DFT results

crystal & symmetry & method & remark & result \\
\hline
Ag6Ga2Al3 & R-3m & r²SCAN & - & volume-normalised absorption cross-section of a small spherical particle in water over 400–700 nm 9.6 μm²/μm³; volume-normalised absorption cross-section of a small spherical particle in water over 700–1350 nm 2.4 μm²/μm³ \\
NbCl5 & P21/c & r2SCAN+rVV10 & - & incompressibility 12 GPa \\
monoclinic niobium oxynitride & C2/m & r²SCAN & - & minimum niobium–nitrogen bond distance d$_{min}$ 1.88 Å; minimum niobium–oxygen bond distance d$_{min}$ 1.89 Å \\
orthorhombic La-Pt-Cu-Zn compound La$_{2}$PtCuZn$_{4}$ & Amm2 & r²SCAN & - & DOS at the Fermi level 0.41 per eV per atom \\
tetragonal Pa$_{2}$CoC$_{2}$ (protactinium cobalt carbide) & I4/mmm & r²SCAN & - & total magnetic moment per atom 0.00 Bohr magnetons per atom \\
orthorhombic Ba-Sn-Bi compound Ba$_{2}$SnBi$_{2}$ & Cmc2$_{1}$ & r2SCAN+rVV10 & - & electron DOS mass m$_{de}$ 0.98 m₀; N$_{c}$ at 300 K 2.4e+19 cm^-3; E$_{CB2}$ − E$_{CB1}$ 0.00 eV; m$_{h}$* 0.22 m₀; hole DOS mass m$_{dh}$ 0.42 m₀; valence band effective density of states N$_{v}$ at 300 K 6.9e+18 cm^-3 \\
tetragonal Lu$_{5}$Ge$_{3}$O & I4/mcm & r²SCAN & - & E$_{form}$ -1.42 eV/atom \\
monoclinic Li$_{3}$ScU$_{2}$S$_{6}$ (lithium scandium uranium sulfide) & C2/m & r²SCAN & - & scandium site moment 0.15 Bohr magnetons; uranium site moment 2.46 Bohr magnetons \\
orthorhombic Y$_{2}$Ir$_{3}$Pd$_{2}$B$_{4}$ (yttrium iridium palladium boride) & Fmmm & r²SCAN & metallic, and in good metals electrons carry most of the heat & Pugh ratio (K/G) 2.68; v$_{l}$ 5.24 km/s; transverse wave speed c$_{T}$ 2.62 km/s; average speed of sound 2.94 km/s; T$_{Debye}$ 363 K; κ$_{L}$,min 1.0 W/m-K \\
KLi6WO6 & R-3m & r2SCAN+U & - & mean W spin magnetic moment including the spin polarization it induces 1 Bohr magnetons \\
hexagonal pentaniobium trisilicide & P6$_{3}$/mcm & r²SCAN & - & electric field gradient V$_{zz}$ at Si 3.58 ×10²¹ V/m²; EFG asymmetry (Si) 0.72 \\
triclinic InCr(BF$_{4}$)F$_{2}$ & P1 & HSE & - & computed energy band gap 3.66 eV \\
triclinic Cs$_{2}$Np$_{3}$O$_{8}$(SeO$_{3}$)$_{2}$ & P$\bar{1}$ & r2SCAN+U & - & occupation n_4p per Se atom 2.1; normalized first moment of the occupied Se 4p projected density of states about the VBM -4.86 eV; occupation n_2p per O atom 4.6; normalized first moment of the occupied O 2p projected density of states about the VBM -2.51 eV \\
monoclinic Rb$_{2}$PaS$_{3}$ (rubidium protactinium sulfide) & C2/m & r2SCAN+rVV10 & - & average partial charge on rubidium by Bader partitioning 0.80 e; average partial charge on protactinium by Bader partitioning 2.25 e; average partial charge on sulfur by Bader partitioning -1.28 e \\
KAu3S2 & P-3m1 & r2SCAN+rVV10 & - & computed lowest direct energy gap with spin–orbit effects 1.83 eV \\
tetragonal LaNi$_{2}$GeP & I4mm & r²SCAN & - & minimum nickel–phosphorus bond distance d$_{min}$ 2.29 Å; minimum nickel–germanium bond distance d$_{min}$ 2.37 Å; minimum lanthanum–nickel bond distance d$_{min}$ 3.13 Å \\
Ta3V8Al & R3m & r²SCAN & - & electric field gradient V$_{zz}$ at Al 0.17 ×10²¹ V/m²; EFG asymmetry (Al) 0.00; magnitude of the Al quadrupole coupling constant 0.609 MHz; highest nuclear quadrupole resonance frequency of aluminum 0.183 MHz \\
Cu2CoB2O6 & P21/c & r2SCAN+U & - & elastic shear modulus 45.7 GPa; E 121 GPa; Poisson's ratio σ 0.32; calculated density 4.59 g cm⁻³; B 89.8 GPa; universal anisotropic index 3.8 \\
monoclinic Li$_{2}$HoBiS$_{4}$ (lithium holmium bismuth sulfide) & P2/m & r2SCAN shifted to the HSE06 gap & 4f levels left out & direct absorption onset at α = 1 μm⁻¹ 3.14 eV; computed blueshift of the absorption onset from the bandgap 0.48 eV; direct absorption onset at α = 10 μm⁻¹ 3.65 eV; α at 589 nm (direct transitions only) 0.00 per μm; theoretical maximum power conversion efficiency of a 0.5 μm thick solar cell from direct absorption 2.9 % \\
monoclinic LiRaB$_{3}$S$_{6}$ & Cc & r²SCAN & - & electric field gradient V$_{zz}$ at Li 0.043 ×10²¹ V/m²; EFG asymmetry (Li) 0.61; magnitude of the Li quadrupole coupling constant 0.042 MHz; highest nuclear quadrupole resonance frequency of lithium 0.022 MHz; electric field gradient V$_{zz}$ at Ra 9.03 ×10²¹ V/m²; EFG asymmetry (Ra) 1 \\
triclinic Ni$_{3}$Mo$_{2}$O$_{8}$(SeO$_{3}$) & P$\bar{1}$ & r2SCAN+U & - & effective electron mass at 19° to the [1$\bar{1}$$\bar{1}$] direction 6.7 m₀; effective electron mass at 11° to the [1$\bar{1}$1] direction 8.3 m₀; effective electron mass at 16° to the [110] direction 25 m₀ \\
tetragonal MgPt$_{5}$Ge (magnesium platinum germanide) & P4/mmm & r²SCAN & metallic, and in good metals electrons carry most of the heat & Pugh ratio (K/G) 2.56; v$_{l}$ 4.36 km/s; transverse wave speed c$_{T}$ 2.21 km/s; average speed of sound 2.48 km/s; T$_{Debye}$ 294 K; κ$_{L}$,min 0.78 W/m-K \\
cubic Mg-Ni-Pt compound Mg$_{2}$NiPt & Fm$\bar{3}$m & r²SCAN & - & occupation n_3d per Ni atom 9.0; occupied Ni 3d band center relative to the Fermi level -1.78 eV; occupation n_5d per Pt atom 9.4; occupied Pt 5d band center relative to the Fermi level -3.64 eV \\
monoclinic Ca-Pt-Bi compound Ca$_{4}$PtBi & C2/c & r²SCAN & - & unscreened Drude ħω_p 2.32 eV; unscreened plasma energy (minimum over polarisation directions) 1.93 eV; first (lowest) plasmon energy 10.54 eV; solar absorptance of an opaque sample 54 %; T$_{vis}$ of a 10 nm film 46 %; width of the energy range where the principal components of Re ε differ in sign 0.00 eV \\